When a C_i center in 4H-SiC (lowest-energy structure taken separately for each charge) is calculated with DD-r2SCAN (remark: not checked against measurements), the (2+/+) defect level above the top of the valence band is 1.03 eV, the linear pressure coefficient of ε(+2/+1) − E_VBM is 5 meV/GPa and the pressure coefficient of the energy separation from the (+2/+1) level up to the CBM is -2 meV/GPa. When an added W atom (bonded to 5 O at 1.78 to 1.94 Å; 2.3 Å into the amorphous InGa3Zn2O8 from the interface) at W on Ga's site with added H (charge +4; 2.8 Å into the amorphous InGa3Zn2O8 from the interface) in a stack of amorphous InGa3Zn2O8 capped with amorphous Al2O3 is calculated with HSE06 (remark: one small model of the interface; includes a wider rearrangement of the stack; a lower structure may be missing), the q_W (IAO, ground state) is 2.01 e. We ran ωB97M-V/SMD//B3LYP-D4 with no outer waters on [Fe(CN)5(H2O)]²⁻(aq) (octahedral, doublet, ligand bound by 5 C; ligand, in any protonation state: cyanide) and found that its lowest Wiberg bond order from Fe to the ligand's C is 0.47, its highest Wiberg bond order from Fe to the ligand's C is 0.63 and its Fe–O(water) Wiberg bond order is 0.22. We ran r2SCAN on a freestanding (100) thin film (t = 1.04 nm) of cubic RuAl (space group No. 221) (conduction along [010] at 300 K, decomposed by atomic-sphere projection, 7 layers of atoms, each face ending in aluminum) and found that its proportion of the total ballistic conductance G_bal in atomic plane 1 from the top (a plane of aluminum) is 1.9 %, its proportion of the total ballistic conductance G_bal in atomic plane 2 from the top (a plane of ruthenium) is 25.7 %, its proportion of the total ballistic conductance G_bal in atomic plane 3 from the top (a plane of aluminum) is 1.4 % and its proportion of the total ballistic conductance G_bal in atomic plane 4 from the top (a plane of ruthenium) is 42.2 %. When an O atom (bonded to 2 Ga and 1 Zn; 3.26 Å from the defect) (the lower in shift of 2 such) at an O vacancy (charge +2; the missing O was bonded to 3 Ga; nearest metals Ga at 2.4 Å, Ga at 2.5 Å, Ga at 2.6 Å, Ga at 2.8 Å and Zn at 3.0 Å) in a-Ga-Zn-O (cation ratio Ga:Zn = 2:1) is calculated with r2SCAN (remark: not checked against measurements; a learned potential made the glass; includes a lasting rearrangement of the glass; without the cell's charged background, about 0.2 eV higher per unit of positive charge; with the core hole its sign may differ), the initial-state chemical shift of the O 1s binding energy from its mean in the defect-free film is -0.67 eV and the initial-state O 1s core-level shift (CLS) from the same atom's binding energy in the pristine structure is -0.27 eV. When L12 ScPt3 (space group No. 221) (at the r2SCAN equilibrium geometry) is calculated with PBEsol, the areal ballistic conductance for transport normal to the (001) plane is 0.714 ×10¹⁵ S/m², the areal ballistic conductance for transport normal to the (110) plane is 0.720 ×10¹⁵ S/m² and the areal ballistic conductance for transport normal to the (111) plane is 0.754 ×10¹⁵ S/m². We ran r2SCAN+rVV10 on Rh_3 on Cl-terminated Si(100)-(2×1), one Cl per dimer atom (putative global minimum, including any reaction with the surface) (remark: an atom lies within the surface; it reacts with the surface, and a lower structure may well be missing) and found that its shortest Rh-Rh bond length in the cluster is 2.91 Å, its shortest distance to a surface Si atom is 2.22 Å, its Bader net charge on the supported cluster (positive = electron-deficient) is -3.24 e, its Hirshfeld net spin population N↑ − N↓ of the cluster is 0.0 μ_B and its energy to detach the cluster from the support with its shape held frozen (positive if bound) is 13.20 eV. When a surface O atom (bonded to H and 2 Zn; accepting an H bond from O, donating an H bond to S; 0.7 Å below the adsorbate-free surface's top heavy atom) beside reacted H2S (split into SH (on Zn) and H (on O)) on amorphous InGaZnO4 with 6.9 OH groups/nm² (0.86 nm⁻² coverage) is calculated with r2SCAN+rVV10 (remark: one small patch, and a learned potential made the glass; the surface is metastable, as it has a lower form; other products may be lower), the bond distance R(O–H) is 0.98 Å, the length of the shortest oxygen–zinc bond is 1.98 Å, the maximum O–Zn bond length is 2.00 Å, the r(H···S) as hydrogen-bond donor is 2.19 Å and the length of the hydrogen bond accepted from oxygen, measured between H and the acceptor is 1.56 Å.